Computed values

r2SCAN+U run on IrMn₂O₆ [Pm, #6] finished: average volume per atom = 13.3 A^3/atom
r2SCAN+rVV10 run on Ag₃Sb₂Sc [P4mm, #99] finished: average volume per atom = 21.7 A^3/atom
r2SCAN run on Mg2InC [P3m1] finished: average volume per atom = 19.5 A^3/atom
r2SCAN+rVV10 run on Ti3Te7 [P21/m] finished: average volume per atom = 28.0 A^3/atom
r2SCAN+U run on ZnCo3MnFe6GeO16 [Cm] finished: average volume per atom = 10.8 A^3/atom
r2SCAN run on Cr₇N [P4/nmm, #129] finished: average volume per atom = 11.9 A^3/atom
r2SCAN run on GeMgP₄Sr₃ [P2₁/c, #14] finished: average volume per atom = 25.8 A^3/atom
r2SCAN+rVV10 run on CrHfO₅ [Pnma, #62] finished: average volume per atom = 14.0 A^3/atom
r2SCAN run on FIn₂Li₃Se₄ [Cm, #8] finished: average volume per atom = 22.8 A^3/atom
r2SCAN run on Ir₃NiSb₁₂ [R3̄, #148] finished: average volume per atom = 25.2 A^3/atom
r2SCAN run on Mn₆RhSi [Fm3̄m, #225] finished: average volume per atom = 13.4 A^3/atom
r2SCAN+U+rVV10 run on Cl₆Fe₂Ni [C2, #5] finished: average volume per atom = 21.1 A^3/atom